Computed values

Formula, Space group, Theory, Remark, Enthalpy of mixing ΔH_mix from the R3m end members MoNb2AlC3 and MoTa2AlC3 [meV atom⁻¹]
monoclinic MoTaNbAlC3, No. 6, DFT (LDA), doubtful: it includes the strain energy of another functional's geometry, -0.612